Computed values

| crystal | case | functional | remark | result |
|---|---|---|---|---|
| NH-terminated TiN(111) with NH at every N site of the next layer | reaction N-Ti(NEtMe)3* + NH3 → N-Ti(NH2)(NEtMe)2* + HNEtMe (co-reactant's ligand exchange; following N-H* + Ti(NEtMe)4 → N-Ti(NEtMe)3* + HNEtMe; the grafted Ti is bonded to one N of the surface), 0.93 nm² slab cell | r2SCAN+rVV10 | this method missed its lab check on barriers; a lower path may exist | activation energy from the adsorbed state 1.79 eV; apparent activation energy (TS relative to the separated reactants) 1.43 eV; backward barrier from an intermediate 2.40 eV; E_a,overall incl. desorption (largest energy increase from any state to a later one) 1.79 eV |
| monoclinic HfO2 | S–H defect pair (S_{O}–H_{i}), oxygen site having 3 hafnium neighbours, mean distance 2.08 Å, excess of spin-up over spin-down worth 0 μB at charge +3 and 1 μB at charge +2 | HSE06 | it has rearranged away from the named sites; one charge is never the lowest (negative U) | mass-weighted structural difference ΔQ = (Σ m_i ΔR_i²)^½ between charge states +3 and +2 3.93 amu^½ Å; ΔR_max between charge states +3 and +2 0.45 Å |
| isolated slab of 6 cation layers cleaved from bulk rutile TiO2 (P42/mnm) along the (110) plane | 2×1, no adsorbates, 1 Zn_Ti + 1 V_O / 38 Å², dopants in the outermost cation layer | r2SCAN+rVV10 | not checked against measurements | dopant-induced mean bond-vector change of cation layer 1 (layers counted from the face near the dopants) 0.44 Å; dopant-induced mean bond-vector change of cation layer 2 (layers counted from the face near the dopants) 0.14 Å; dopant-induced mean bond-vector change of cation layer 3 (layers counted from the face near the dopants) 0.08 Å; dopant-induced mean bond-vector change of cation layer 4 (layers counted from the face near the dopants) 0.04 Å; dopant-induced mean bond-vector change of cation layer 5 (layers counted from the face near the dopants) 0.02 Å; dopant-induced mean bond-vector change of cation layer 6 (layers counted from the face near the dopants) 0.01 Å |
| Si2H6 adsorbed on Si-terminated TaSi2(10-12) precovered with 17.7 Ta per nm² | simulation cell of 1.53 nm² in the surface plane | rev-vdW-DF2 | an adsorbed state may be short-lived; it may split as it lands; the layer has a lower arrangement that the search missed | sum of net atomic Bader charges over the adsorbate -1.23 e; Δφ on adsorption -0.07 eV; highest harmonic vibrational frequency of the adsorbate 2162 cm^-1 |